Computed values

[r²SCAN on HSE06 geometries] aluminium nitride (AlN), Zr-Ti pair (ZrAl–TiAl), charge state 0, S = 1, approximately Cs symmetry (remark: the ground state is unsure): total aluminum spin population = 0.18 electrons, total nitrogen spin population = 0.35 electrons, total titanium spin population = 1.03 electrons, total zirconium spin population = 0.43 electrons
[HSE06] sapphire (aluminum(III) oxide), Al-site Ni (NiAl), defect charge 0, electron spin 1/2, point symmetry ~C1: total aluminum spin population = 0.00 electrons, total nickel spin population = 0.87 electrons, total oxygen spin population = 0.12 electrons